Simulation summary

| crystal | space group | case | theory | vacuum work function [eV] |
|---|---|---|---|---|
| Mg5In2(010) slab | Ibam | top layer Mg, then In | r2SCAN meta-GGA | 3.87 |
| ZrZn | Pm-3m | (111) surface, ending in Zr over Zn | r2SCAN meta-GGA | 2.93 |
| ScGa2 | Imma | (011) surface, ending in ScGa over Ga | r2SCAN meta-GGA | 3.59 |
| HfFeRhGa(111) slab | F-43m | top layer Hf, then Rh | r2SCAN meta-GGA | 3.14 |
| RhSbP | P21/c | (001) surface, ending in Sb over P | r2SCAN meta-GGA | 4.80 |
| MgP2(100) slab | P43212 | top layer 2 P, then Mg | r2SCAN meta-GGA | 4.31 |
| ScRh3 | Pm-3m | (110) surface, ending in 2 Rh over ScRh | r2SCAN meta-GGA | 4.36 |
| SrLaGa3(110) slab | Cmcm | top layer La, then Sr | r2SCAN meta-GGA | 2.87 |
| Fe3Ge(111) slab | Fm-3m | top layer Ge, then Fe | r2SCAN meta-GGA | 4.95 |
| TaW2Mo | Immm | (001) surface, ending in 2 W over TaMo | r2SCAN meta-GGA | 4.85 |
| VCo3 | Pm-3m | (100) surface, ending in 2 Co over VCo | r2SCAN meta-GGA | 4.38 |
| Li2Sr3(101) slab | P42/mnm | top layer Li, then Sr | r2SCAN meta-GGA | 2.74 |
| SbTe2Se6(40-1) slab | C2/m | top layer Se, then Te, Se, Se and Sb | r2SCAN+rVV10 | 5.21 |
| TmCd3(010) slab | Cmcm | top layer Cd, then Tm | r2SCAN meta-GGA | 3.63 |
| C15 Laves phase BaPd2 | Fd-3m | (100) surface, ending in Ba over 2 Pd | r2SCAN meta-GGA | 2.11 |
| PrPt | Cmcm | (110) surface, ending in Pt over Pr | r2SCAN meta-GGA | 3.73 |